DFT results

| compound | symmetry | system | functional | average nearest-neighbor distance [angstrom] | slab thickness d between the centres of the outermost atoms [angstrom] | shortest interatomic contact [angstrom] |
|---|---|---|---|---|---|---|
| Zr3IrNi2Zn3 | P-62m | (10-10) surface, 18.3 Å film | r²SCAN | 2.578 | 16.65 | 2.478 |